Simulation summary

## MoP (molybdenum monophosphide) [No. 62]
DFT-HSE06 results
remark: doubtful: it includes the strain energy of another functional's geometry
formation energy: -0.63 eV per atom

## PtCu4 [I4/m]
PET-OMAD-S (machine-learned potential) results
formation energy: -0.10 eV per atom

## CsHgS₂Tl [No. 13]
DFT-r2SCAN results
formation energy: -0.70 eV per atom

## HgPb₂SnTe₄ [No. 99]
DFT-PBEsol results
formation energy: -0.25 eV per atom

## ZrNbMoN3 [P6322]
DFT-PBEsol results
formation energy: -1.11 eV per atom

## BaAuIn2Ge [I4mm]
DFT (LDA) results
formation energy: -0.57 eV per atom

## NbRu3Al2 [Cmmm]
r²SCAN+SOC results
formation energy: -0.71 eV per atom

## Na2AgP [Cmcm]
DFT-r2SCAN results
formation energy: -0.43 eV per atom

## GeNiSiZr [No. 31]
PET-OMat-S (machine-learned potential) results
formation energy: -0.51 eV per atom

## Bi₂SeTe₂ [No. 8]
PET-OMat-S+D3(BJ) (machine-learned potential) results
formation energy: -0.27 eV per atom
expt.: Bi2SeTe2 (R-3m): formation enthalpy -112 kJ/mol

## AlAsIn₂N₂ [No. 156]
DFT-r2SCAN results
formation energy: -0.26 eV per atom

## SrIn₂O₄ (strontium indium oxide) [No. 63]
r²SCAN+D3(BJ)-ATM results
remark: doubtful: it includes the strain energy of another functional's geometry
formation energy: -2.25 eV per atom

## Nb₃S₈W [No. 12]
r²SCAN+D3(BJ) results
formation energy: -1.11 eV per atom

## BeCd₂S₄Zn [No. 111]
PBEsol+D3(BJ) results
formation energy: -0.79 eV per atom

## Ge₃Pb₂Si [No. 156]
PET-OMat-S (machine-learned potential) results
formation energy: 0.28 eV per atom

## AuMg₂Sc [No. 99]
DFT-HSE06 results
remark: doubtful: it includes the strain energy of another functional's geometry
formation energy: -0.41 eV per atom

## GeMg₂SiSr₂ [No. 26]
DFT-PBEsol results
formation energy: -0.50 eV per atom

## AsBe₂CaP [No. 107]
TM results
formation energy: -0.62 eV per atom

## CdCs₂GeS₄ [No. 82]
DFT (LDA) results
formation energy: -0.96 eV per atom

## La₂SiZn [No. 38]
DFT-HSE06 results
remark: doubtful: it includes the strain energy of another functional's geometry
formation energy: -0.58 eV per atom

## AlCuRh₂ [No. 123]
r²SCAN-L results
remark: doubtful: it includes the strain energy of another functional's geometry
formation energy: -0.52 eV per atom

## C₂CaN₄Zn [No. 166], 1 + 1 superlattice
PET-OMat-S (machine-learned potential) results
formation energy: -0.49 eV per atom

## CaMgSSe [No. 38]
DFT-r2SCAN results
formation energy: -1.88 eV per atom

## Cs₂Na₂SeTe [No. 99]
DFT-PBEsol results
formation energy: -1.06 eV per atom